{"compound": "(001) PtPd4Cu4 surface", "space_group": "I4/mmm, no. 139", "system": "3.7 Å film", "method": "r2SCAN", "work function [eV]": 4.94}
{"compound": "(11-20) Au3Ag2In surface", "space_group": "P-6m2, no. 187", "system": "4.4 Å film", "method": "HSE06", "remark": "doubtful", "work function [eV]": 4.75}
{"compound": "(001) Pt8Te surface", "space_group": "I4/mmm, no. 139", "system": "4.0 Å film", "method": "r²SCAN+SOC", "work function [eV]": 5.37}
{"compound": "(110) Ca3Mg2Ag surface", "space_group": "P4/mmm, no. 123", "system": "10.5 Å film", "method": "r2SCAN", "work function [eV]": 2.98}
{"compound": "(11-20) YZr3C2S2 surface", "space_group": "P3m1, no. 156", "system": "6.9 Å film", "method": "HSE06", "work function [eV]": 3.00}
{"compound": "Sc3Se2S", "space_group": "Immm", "system": "(100) surface, 7.5 Å film", "method": "r2SCAN", "work function [eV]": 3.14}
{"compound": "(11-20) MgVN2 surface", "space_group": "R-3m, no. 166", "system": "7.2 Å film", "method": "PBEsol", "work function [eV]": 3.59}
{"compound": "(010) TaSiC2 surface", "space_group": "Cm, no. 8", "system": "8.1 Å film", "method": "r²SCAN+SOC", "work function [eV]": 4.01}
{"compound": "(100) La4RuIr surface", "space_group": "Cmmm, no. 65", "system": "18.8 Å film", "method": "HISS+SOC", "work function [eV]": 2.62}
{"compound": "(100) ZrRh2 surface", "space_group": "Pnma, no. 62", "system": "5.5 Å film", "method": "r2SCAN", "work function [eV]": 3.79}
{"compound": "(11-20) Pt2SnBi surface", "space_group": "P-6m2, no. 187", "system": "10.6 Å film", "method": "r²SCAN+SOC", "work function [eV]": 4.53}
{"compound": "(100) NiAgCu5 surface", "space_group": "I4mm, no. 107", "system": "5.3 Å film", "method": "PBEsol", "work function [eV]": 4.53}
{"compound": "(110) Ti3Rh2Pd surface", "space_group": "P4/mmm, no. 123", "system": "4.1 Å film", "method": "HSE06", "work function [eV]": 4.10}
{"compound": "(110) ZrAg2In surface", "space_group": "Fm-3m, no. 225", "system": "7.1 Å film", "method": "r2SCAN", "work function [eV]": 4.41}
{"compound": "(100) ZrTiCu surface", "space_group": "P4/nmm, no. 129", "system": "6.1 Å film", "method": "r²SCAN+rVV10", "work function [eV]": 3.52}
{"compound": "TiMo2", "space_group": "I4/mmm", "system": "(110) surface, 4.4 Å film", "method": "LDA", "work function [eV]": 4.91}
{"compound": "Ti5Pt4Pd", "space_group": "P4/mmm", "system": "(110) surface, 5.9 Å film", "method": "r2SCAN", "work function [eV]": 3.97}
{"compound": "(111) UIr3 surface", "space_group": "Pm-3m, no. 221", "system": "6.9 Å film", "method": "PBEsol", "work function [eV]": 4.36}
{"compound": "(101) Ti5Ga3 surface", "space_group": "I4/mcm, no. 140", "system": "4.4 Å film", "method": "r2SCAN", "work function [eV]": 3.95}
{"compound": "(110) ordered CoGe0.2Si0.8 surface", "space_group": "P4/m, no. 83", "system": "9.1 Å film", "method": "HSE06", "work function [eV]": 4.32}
{"compound": "MnPt2Cu6", "space_group": "C2/m", "system": "(001) surface, 11.1 Å film", "method": "HSE06", "remark": "not the ground state", "work function [eV]": 4.78}
{"compound": "(111) Ni6Zn2N surface", "space_group": "Fm-3m, no. 225", "system": "12.5 Å film", "method": "HSE06", "work function [eV]": 5.25}
{"compound": "SbGaSe2Te", "system": "I substituting for Se (2-fold site) in a sheet, 1 in 8", "method": "TASK", "remark": "doubtful", "work function [eV]": 4.78}
{"compound": "Sc2Fe2CSn2", "space_group": "C2/m", "system": "(010) surface, 6.7 Å film", "method": "r²SCAN+rVV10", "work function [eV]": 4.00}